DFT results

Si on an Al site at the Σ9 (221)[1$\bar{1}$0] symmetric tilt grain boundary of CsCl-structured RuAl (substituting for Al 1.7 Å from the boundary plane, one solute atom per 0.80 nm²) was studied in DFT-r2SCAN (remark: not checked against measurements), where its segregation energy from a substitutional site in bulk RuAl (negative if bound) equals 0.26 eV. One CO molecule in amorphous hydrogenated carbon (a-C:H) containing 36 at.% hydrogen (C$_{96}$H$_{54}$ model) was studied in rev-vdW-DF2 on r2SCAN+rVV10 geometries (remark: not checked against measurements; the glass is a bond-switching model; for the intact gas, which may also react with the glass; in some cells a lower path may be missing), where its barrier to permeation (highest point of the easiest path through the glass, relative to the free gas, median over 5 cells) equals 1.71 eV and its barrier to diffusion (highest point of the easiest path through the glass, relative to the lowest site, median over 5 cells) equals 1.65 eV. polar orthorhombic (Pca21) ZrO$_2$ ((001) film at -3% biaxial strain, uniform polarization reversal with the polar and spacer layers swapping roles) was studied in HSE06 on r2SCAN+rVV10 geometries, where its theoretical band gap (at the transition state) equals 5.77 eV. The reaction Al* + 3 F* + Zn(C2H5)2(g) → Al vacancy + AlF2(C2H5)(g) + ZnF(C2H5)(g) at a top Al atom (originally bonded to 5 F) on amorphous form of AlF$_3$ (1.39 nm² cell) was studied in HSE06-D3(BJ)//r2SCAN+rVV10 (remark: r2SCAN+rVV10 missed its lab check on which materials etch; one site of one small amorphous model), where its overall reaction energy per atom removed equals 4.44 eV. Within RPBE, interstitial B in Ni2Si (Pnma) (remark: not checked against measurements) is found to have a formation energy relative to that of B's most stable site (extreme Ni-rich limit, where a native defect costs no energy) of 2.17 eV, a formation energy relative to that of B's most stable site (extreme Si-rich limit, where a native defect costs no energy) of 0.53 eV and a formation energy relative to that of B's most stable site (chemical potentials midway between their two extremes) of 1.15 eV. Within G₀W₀@r2SCAN + r2SCAN relaxation energies, calcium substituting for silicon (Ca$_{Si}$) in β-trisilicon tetranitride (remark: the host's gap may be too narrow; not converged with the cell's size; not checked against measurements) is found to have a transition level above valence band (-1/-2) of 2.20 eV. the reaction Ni(PF3)4* → Ni(PF3)3* + PF3* on Al/Ni-terminated NiAl(110) precovered with 4.9 Al(CH3) per nm² (1.64 nm² cell) was studied in RPBE//rev-vdW-DF2 (remark: this method puts whole depositions too far uphill), where its reaction energy (each species adsorbed separately) equals 0.86 eV. the reaction SnH$_3$(SiH$_3$)(g) + e⁻ → SnH$_3$⁻(g) + SiH$_3$⁺(g) + e⁻ was studied in CCSD(T)//ωB97X-D3(BJ) (remark: not checked against measurements), where its thermochemical threshold energy at 0 K equals 9.04 eV. An oxygen vacancy defect (v$_{O}$) in cubic yttrium sesquioxide (charge -1, spin 1/2, about C1 symmetry, nucleus: O with 4 Y at 2.21 to 2.29 Å, 4.54 Å from the atom with the most spin) was studied in DFT-HSE06 (remark: the sign means little, as η is near 1), where its quadrupole coupling eQVzz/h of ¹⁷O equals 1.08 MHz and its field-gradient asymmetry η equals 0.97. Within DFT-HSE06, a substitutional selenium impurity (Se$_{Si}$) in elemental silicon (Si) (in its lowest form at each charge) is found to have an isotropic principal value of the elastic dipole (positive if it expands the crystal) (charge 0) of 2.4 eV. Within RPBE on r2SCAN+rVV10 geometries, Na/1H-WS$_2$ free-standing monolayer with one S2 double vacancy, both S atoms of a column removed (one Na atom) (remark: not checked against measurements) is found to have a barrier to pass through the sheet from where it lands of 7.75 eV. Within ωB97M-V//PBE0-D3(BJ), the gas-phase reaction V(OiPr)4 → V(OH)(OiPr)3 + propene (remark: not checked against measurements) is found to have a reaction enthalpy at 298 K of 72.5 kJ/mol, a Gibbs energy of reaction at 298 K and 1 bar of 17 kJ/mol, a Gibbs energy of reaction at 500 K and 1 bar of -24 kJ/mol and a Gibbs energy of reaction at 700 K and 1 bar of -64 kJ/mol.